DD-r²SCANH gives PbZnTe2 [R3m] (under biaxial strain of +1% in the (0001) plane) a calculated band gap of 1.26 eV.

r²SCAN gives Co3Al2Si [P-3m1] a net magnetic moment of 0.25 μB/atom.